According to RPBE//r²SCAN+rVV10, a full inhibitor layer of (dimethylamino)dimethyl(3,3,3-trifluoropropyl)silane (bound by SiMe2(C2H4CF3)(NMe2) → SiC6H13NF3* + CH3*) on clean W(110) (1.48 nm² cell, 1.3 molecules per nm²) (remark: r2SCAN+rVV10 missed its lab check on layers' densities and losses; this form may be reached only by further steps) has a mean per-molecule reaction energy (ΔE) of -0.17 eV. According to optB88-vdW//r²SCAN+rVV10, (ethylcyclopentadienyl)(pyrrolyl)ruthenium adsorbed on a full inhibitor layer of aniline (bound by aniline → C6H6N* + ½ H2; 4.5 per nm²), less one molecule per cell, on clean TiN (100) facet (1.78 nm² cell) (remark: not checked against measurements) has a molecular adsorption energy (negative if bound) of -0.76 eV. According to rev-vdW-DF2//r²SCAN+rVV10, the reaction O-[C10H23Si]* + Hf(NMe2)4 → O-Hf(NMe2)3* + [C10H23Si]NMe2 (Hf(NMe2)4 = tetrakis(dimethylamido)hafnium) at a full inhibitor layer of (dimethylamino)dimethyl(octyl)silane (bound by SiMe2(nOct)(NMe2) + H* → SiC10H23* + C2H7N; 2.8 per nm²), less one molecule per cell, on amorphous SiO2 with 4.1 OH per nm² (1.45 nm² cell) (remark: not checked against measurements; one patch of a glass that a learned potential made; other bonds change too; the reference layer relaxed to a lower form; the slab has a lower form) has a reaction energy from the separated reactants to the adsorbed products of -0.09 eV. According to transition-state theory on rev-vdW-DF2//r²SCAN+rVV10, the reaction O-H* + Hf(OiPr)4 → O-Hf(OiPr)3* + iPrOH (Hf(OiPr)4 = tetraisopropoxohafnium) at a full inhibitor layer of bis(dimethylamino)dimethylsilane (bound by SiMe2(NMe2)2 + H* → SiC4H12N* + C2H7N; 1.7 per nm²) on a-HfO$_2$ (6.7 OH/nm²) (1.19 nm² cell, gas at 10 Pa) (remark: not checked against measurements; a surface atom is drawn up, over an unknown barrier; from a constrained structure, not a true saddle; one patch of a glass that a learned potential made; the top may be a constrained point on the way into the layer; with estimated vibrations) has a log10 of the reverse rate constant in s⁻¹ at 250 °C of 9.4 and a log10 γ (γ = reaction probability per collision) at 250 °C of -13.7. According to r²SCAN+rVV10, the reaction Ru(tmm)(CO)3 → Ru(tmm)(CO)2* + CO* (Ru(tmm)(CO)3 = tricarbonyl(trimethylenemethane)ruthenium) at a full inhibitor layer of benzenethiol (bound by PhSH → C6H5S* + ½ H2; 1.9 per nm²), less one molecule per cell, on clean Ru(0001) (1.57 nm² cell) (remark: not checked against measurements; an unconfirmed saddle; the inhibitors move aside, over an unknown barrier) has a saddle-point energy relative to the isolated reactants of -3.66 eV, an activation barrier from the adsorbed state of 0.05 eV and a ΔE$_{TS}$, inhibited minus uninhibited surface, each at its best site of 0.28 eV. At the transition-state theory on rev-vdW-DF2//r²SCAN+rVV10 level, the reaction [C6H6N]* + AlEt3 → Et* + [C6H6N]AlEt2 (AlEt3 = triethylaluminium) at a full inhibitor layer of aniline (bound by aniline → C6H6N* + ½ H2; 5.4 per nm²), less one molecule per cell, on clean Cu(111) (1.48 nm² cell, gas at 10 Pa) (remark: not checked against measurements; a lower path may exist; from a constrained structure, not a true saddle; with estimated vibrations) shows a log10 of the surface reaction rate constant relative to the adsorbed state, k in s⁻¹, T = 250 °C of -13.4. At the transition-state theory on HSE06-D3(BJ)//r²SCAN+rVV10 level, the reaction Mo(NMe2)4 → Mo(NMe2)3* + NMe2* (Mo(NMe2)4 = tetrakis(dimethylamido)molybdenum) on amorphous WO$_3$ surface bearing 4.1 OH groups per square nanometer, a model of the native oxide on W metal (1.46 nm² cell, gas at 10 Pa) (remark: r2SCAN+rVV10 missed its lab check on sticking probabilities; from a constrained structure, not a true saddle; its electronic state is in doubt; one patch of a glass that a learned potential made; the product can fall back, so it assumes a further step that takes 1 s; with estimated vibrations) shows a base-10 logarithm of the per-site net rate in s⁻¹ at 150 °C, assuming no competing reactions of 3.5, a base-10 logarithm of the per-site net rate in s⁻¹ at 250 °C, assuming no competing reactions of -0.2, a base-10 logarithm of the per-site net rate in s⁻¹ at 350 °C, assuming no competing reactions of -2.7 and a base-10 logarithm of the per-site net rate in s⁻¹ at 450 °C, assuming no competing reactions of -4.5.